Zn2ZrF8 in C2/m, No. 12 | HSE06 hybrid DFT | calculated minimum direct energy gap: 7.40 eV | calculated SOC-corrected band gap: 7.06 eV
RbUO3I in P2_1/m, No. 11 | r²SCAN+rVV10 | average volume per atom: 23.2 Å3/atom
Y3Pd2Au in P21/m | r2SCAN meta-GGA | Drude plasma energy ħΩ_p: 2.94 eV | rms Fermi velocity ⟨v_F²⟩^(1/2): 3.40 ×10⁵ m/s | λ × ρ0: 21.0 ×10⁻¹⁶ Ω m² | ħω_p,min: 2.41 eV | largest intraband plasma frequency: 3.40 eV | resistivity–mean free path product along the best axis: 16.6 ×10⁻¹⁶ Ω m²
CaFeZr2N4 in Cmcm, No. 63 | r2SCAN meta-GGA | Ca 3d projected DOS at the Fermi level (states/eV per Ca atom): 0.064 | Fe 3d projected DOS at the Fermi level (states/eV per Fe atom): 0.83 | Zr 4d projected DOS at the Fermi level (states/eV per Zr atom): 0.40 | N 2p projected DOS at the Fermi level (states/eV per N atom): 0.11
NiGaTeO6 in P-31c, No. 163 | r²SCAN+U | formation energy per atom: -1.29 eV per atom
CaLa2BiO6 in R3, No. 146 | r2SCAN meta-GGA | Pugh's ductility index (B/G): 2.25 | speed of sound (longitudinal): 4.85 km/s | transverse wave speed cT: 2.56 km/s | average speed of sound: 2.87 km/s | θ_Debye: 338 K | glass limit of κ_lat: 0.87 W/(m K)
Mg4ZrAu5 in P4/mmm, No. 123 | r2SCAN meta-GGA | unscreened Drude plasma frequency ħω_p: 6.58 eV | minimum unscreened plasma energy over polarizations: 5.42 eV | plasmonic quality factor −ε1/ε2 at 633 nm: 1.2 | αs (opaque sample): 22 % | visible light transmittance of a 10 nm film: 26 % | spectral width of the hyperbolic regime: 0.00 eV
W6PCl17 in C2 | r²SCAN+U+rVV10 | hole effective mass at 16° from the a* axis: 10 m_e | hole effective mass along b: 16 m_e | mh* (16° from c): 31 m_e
BaNi4Au8 in I4/mmm, No. 139 | r2SCAN meta-GGA | number of 5p electrons per barium atom in filled states: 6.0 | band center ε_5p − EF of occupied Ba states: -12.96 eV | number of 3d electrons per nickel atom in filled states: 8.9 | band center ε_3d − EF of occupied Ni states: -1.58 eV | number of 5d electrons per gold atom in filled states: 9.7 | band center ε_5d − EF of occupied Au states: -4.40 eV
C15H13Cl2N3O5 in Cc, No. 9 | r²SCAN + SOC | valence-band spin splitting: 0.00 meV | spin splitting ΔCB: 0.00 meV
CsTl2Cu2F7 in I4/mmm, No. 139 | r²SCAN+U | number of 5p electrons per cesium atom in filled states: 5.9 | occupied Cs 5p band centre relative to the VBM: -5.48 eV | number of 6s electrons per thallium atom in filled states: 1.8 | occupied Tl 6s band centre relative to the VBM: -2.21 eV | number of 6p electrons per thallium atom in filled states: 0.5 | occupied Tl 6p band centre relative to the VBM: -3.04 eV
TmCoGe2 in Cmcm, No. 63 | r2SCAN meta-GGA | reflectance dip wavelength: 520 nm | R at the reflectance dip: 37 %
C22H20Ag2F6N4O6S2 in P-1, No. 2 | r²SCAN+rVV10 | elastic constant C11: 18.2 GPa | elastic constant C12: 11.8 GPa | elastic constant C13: 12.0 GPa | elastic constant C22: 27.3 GPa | elastic constant C23: 18.2 GPa | elastic constant C33: 34.8 GPa
LaYCo2 in Pmc2_1, No. 26 | r2SCAN meta-GGA | mean Bader charge on lanthanum atoms: 1.16 e | mean Bader charge on yttrium atoms: 1.43 e | mean Bader charge on cobalt atoms: -1.29 e
Sr2ZrTcO6 in P4/mmm | HSE06 hybrid DFT | calculated Eg: 2.81 eV
LiTlCaF6 in P4_2nm, No. 102 | r2SCAN meta-GGA | average volume per atom: 14.1 Å3/atom